one palladium atom incorporated on the zirconium sublattice of ZrSi₂ at 4.6 Å below the silicon-terminated (021) face, axes c < a < b / rev-vdW-DF2 (remark: this method missed its lab check on pure metals) / Pd_Zr defect formation energy with chemical potentials from solid Pd and solid Zr 2.91 eV
a-In–Ga–Zn–O with cation ratio In:Ga:Zn = 1:2:1, O atom (of a hydroxyl; neighbours In at 2.17 Å (which has 5 O), In at 2.26 Å (6 O), Zn at 2.26 Å (5 O); H at 0.971 Å; 0.97 Å from the defect) at interstitial H (charge +1; as a hydroxyl; nearest metals In at 2.6 Å, Zn at 2.7 Å, In at 2.8 Å, Zn at 2.9 Å and In at 3.0 Å) / LAK on r2SCAN geometries (remark: such values missed their lab check; a learned potential made the glass) / C_Q(¹⁷O) -7.07 MHz / η (EFG) 0.71